DFT results

Calculations on SrCoTeO6 [C2] with r2SCAN+U yield an average Bader volume of Sr of 17.6 Å³, an average Bader volume of Co of 6.7 Å³, an average Bader volume of Te of 8.6 Å³ and an average Bader volume of O of 14.4 Å³.
Calculations on LaAu3Zn2 [Cmcm] with DFT (r2SCAN) yield an average Bader volume of La of 23.2 Å³, an average Bader volume of Au of 23.8 Å³ and an average Bader volume of Zn of 13.4 Å³.
Calculations on SrCo2In5 [Immm] with DFT (r2SCAN) yield an average Bader volume of Sr of 21.2 Å³, an average Bader volume of Co of 18.1 Å³ and an average Bader volume of In of 24.9 Å³.
Calculations on ordered Ba0.5Ca0.5F2 [P4/mmm] with DFT (r2SCAN) yield an average Bader volume of Ba of 23.2 Å³, an average Bader volume of Ca of 12.2 Å³ and an average Bader volume of F of 15.5 Å³.